First-principles data

Formula & Symmetry & Functional & Remark & Top optical phonon [cm⁻¹] \\
\hline
Mg2Pt3Al & Cmmm, orthorhombic & SevenNet-0 (machine-learned potential) & without LO-TO splitting & 355 \\